Calculated properties

optB86b-vdW run on Cs4Li2MgHfAs4 [I-42m] finished: density = 4.90 g/cc, energy relative to competing phases = -38 meV atom⁻¹
r2SCAN meta-GGA run on zirconium diarsenide (ZrAs2) [Pnma] finished: density = 6.95 g/cc, energy relative to competing phases = -72 meV atom⁻¹, atomisation energy per atom = 4.76 eV per atom, electronic DOS g(EF) = 0.12 per eV per atom
r2SCAN meta-GGA run on Y3NiSb3 [P-3m1] finished: density = 6.27 g/cc, energy relative to competing phases = 60 meV atom⁻¹, atomisation energy per atom = 4.69 eV per atom, electronic DOS g(EF) = 0.18 per eV per atom
r2SCAN meta-GGA run on Ag3Cr2O8 [P21/c] finished: density = 4.90 g/cc, energy relative to competing phases = 33 meV atom⁻¹, atomisation energy per atom = 4.13 eV per atom
r2SCAN meta-GGA run on GeW2Si3O14 [P2] finished: density = 4.05 g/cc, energy relative to competing phases = 66 meV atom⁻¹, atomisation energy per atom = 6.17 eV per atom
r2SCAN meta-GGA run on La7TbBi7IO32 [P1] finished: density = 7.62 g/cc, energy relative to competing phases = 44 meV atom⁻¹
r2SCAN meta-GGA run on ZrSnSe [P4/nmm] finished: density = 7.24 g/cc, atomisation energy per atom = 4.79 eV per atom, electronic DOS g(EF) = 0.204 per eV per atom
r2SCAN+rVV10 run on Ba3Ag2O4Br2 [I4/mmm] finished: density = 6.35 g/cc, energy relative to competing phases = -5 meV atom⁻¹, atomisation energy per atom = 4.45 eV per atom, electronic DOS g(EF) = 0.12 per eV per atom
r2SCAN+rVV10 run on Sr2Cd2Bi3 [C2/m] finished: density = 7.47 g/cc, energy relative to competing phases = 2 meV atom⁻¹, atomisation energy per atom = 2.68 eV per atom, electronic DOS g(EF) = 0.01 per eV per atom
HSEsol run on AcAg16Ga8Al7Se32 [P-4] finished: density = 5.51 g/cc, energy relative to competing phases = 31 meV atom⁻¹
r2SCAN meta-GGA run on Sr2Al3O6 [I-43m] finished: density = 2.88 g/cc, energy relative to competing phases = 28 meV atom⁻¹, atomisation energy per atom = 6.03 eV per atom
r2SCAN meta-GGA run on Mn2GeO6 [P42/mnm] finished: density = 5.56 g/cc, energy relative to competing phases = 6 meV atom⁻¹, atomisation energy per atom = 4.98 eV per atom